{"formula": "monoclinic Cu₂ZnSnSeTe₃", "sg": "Cm", "xc": "AM05", "density of states within about 0.2 eV of the Fermi level [states/eV per atom]": 0.089}
{"formula": "HfZrTi2P2", "sg": "I4mm", "xc": "HSE12s", "density of states within about 0.2 eV of the Fermi level [states/eV per atom]": 0.353}
{"formula": "trigonal ordered Sn₀.₅Ge₀.₅", "sg": "P-3m1", "case": "+1.6% biaxial strain in the (0001) plane, other dimensions held", "xc": "HSE06", "density of states within about 0.2 eV of the Fermi level [states/eV per atom]": 0.117}
{"formula": "tetragonal HfTaV₂Ge₂", "sg": "P4mm", "xc": "PBEsol", "density of states within about 0.2 eV of the Fermi level [states/eV per atom]": 0.405, "shear modulus (Hill average) [GPa]": 64.02, "Young's modulus (Hill average) [GPa]": 172.4, "elastic constant C11 [GPa]": 232.4, "elastic constant C12 [GPa]": 213.3, "elastic constant C13 [GPa]": 109.4}